Computed values

We ran DD-PBE0 on HSE06 geometries on a Sc_Ga-N_i pair in wurtzite GaN (charge +2, spin 1/2, about Cs symmetry, nucleus: N with 1 N at 1.18 Å, 1 Ga at 2.04 Å and 1 Sc at 2.37 Å, part of the defect and with the most spin, mean of 2 alike) and found that its ¹⁴N Fermi contact hyperfine constant is 10.8 MHz, its axial part b of the ¹⁴N hyperfine interaction (A∥ = a_iso + 2b) is 21.2 MHz, its ¹⁴N nuclear quadrupole coupling constant is 4.74 MHz and its net spin within the atom's Voronoi cell is 0.373 electrons.
When a Cd_Al center in w-AlN (charge 0, spin 1/2, about C3v symmetry, nucleus: N with 3 Al at 1.90 Å and 1 Cd at 2.26 Å, with the most spin) is calculated with r2SCAN on HSE06 geometries (remark: in a test radical the isotropic part was over 25% off the all-electron value), the ¹⁴N Fermi contact hyperfine constant is 30.6 MHz and the axial part b of the ¹⁴N hyperfine interaction (A∥ = a_iso + 2b) is 25.2 MHz.
We ran PBEsol on HSE06 geometries on an Al_B-Be_B pair in hexagonal BN (at the measured lattice, charge +1, spin 1, about C1 symmetry, nucleus: N with 1 B at 1.42 Å, 1 Be at 1.58 Å and 1 Al at 1.79 Å, with the most spin) and found that its ¹⁴N Fermi contact hyperfine constant is 5.88 MHz, its axial part b of the ¹⁴N hyperfine interaction (A∥ = a_iso + 2b) is 13.5 MHz, its ¹⁴N nuclear quadrupole coupling constant is 3.76 MHz and its net spin within the atom's Voronoi cell is 0.549 electrons.
We ran PBEsol on HSE06 geometries on a B_Si-Ge_Si pair in beta-Si3N4 [P63/m] (charge 0, spin 1/2, about Cs symmetry, nucleus: N with 1 B at 1.69 Å, 1 Si at 1.81 Å and 1 Ge at 1.89 Å, with the most spin) and found that its ¹⁴N Fermi contact hyperfine constant is 17.3 MHz, its axial part b of the ¹⁴N hyperfine interaction (A∥ = a_iso + 2b) is 25.9 MHz, its ¹⁴N nuclear quadrupole coupling constant is 0.97 MHz and its net spin within the atom's Voronoi cell is 0.524 electrons.